Computed values

| Compound | Theory | Enthalpy of formation [eV/atom] | experiment |
|---|---|---|---|
| B27 titanium monosilicide | DFT (PBEsol) | -0.85 | formation enthalpy -0.85 eV/atom (298 K) |